Si(OEt)4 adsorbed on bare bixbyite In2O3(111), non-dissociative adsorption, θ = 0.56 nm⁻² by r2SCAN+rVV10 → shortest bond from adsorbate O to surface In 2.22 Å, shortest bond from adsorbate Si to surface O 1.77 Å, largest change in Si-O bond length on adsorption 0.133 Å, largest change in C-O bond length on adsorption 0.015 Å